First-principles data

When monoclinic Bi2O2(SO4) (space group #15) is calculated with DFT-HSE06, the ΔHf is -1.34 eV/atom.

When orthorhombic ordered MgSe0.8S0.2 (space group #71) is calculated with DFT-HSE06, the calculated Eg (direct) is 2.69 eV, the density ρ is 3.93 g/cc and the energy relative to the most stable decomposition products is 21 meV atom⁻¹.

We ran DFT-HSE06 on CaY2O4 (space group Cmce) and found that its ΔHf is -3.25 eV/atom.

When monoclinic indium orthoarsenate (InAsO4) (space group #14) is calculated with DFT-r2SCAN, the density ρ is 6.53 g/cc, the energy relative to the most stable decomposition products is 98 meV atom⁻¹ and the atomization energy per atom is 4.27 eV/atom.

We ran r²SCAN+rVV10 on orthorhombic SrMgIn2(010) (space group #63) and found that its E_surf is 0.62 J/m2.

We ran r²SCAN+rVV10 on orthorhombic barium triselenide (BaSe3) (space group #41) and found that its density ρ is 4.92 g/cc, its energy relative to the most stable decomposition products is 63 meV atom⁻¹ and its atomization energy per atom is 3.79 eV/atom. In the lab, BaSe3 (BaS3 type, P-421m) shows a density of 5.52 g/cm³ (X-ray powder diffraction).

When orthorhombic Ba2Sr2CaTi5O15 (space group #38) is calculated with DFT-HSE06, the calculated band gap is 3.67 eV.

When orthorhombic Mg2HgSe3 (space group #44) is calculated with r²SCAN+rVV10, the density ρ is 4.99 g/cc, the energy relative to the most stable decomposition products is 33 meV atom⁻¹ and the atomization energy per atom is 3.11 eV/atom.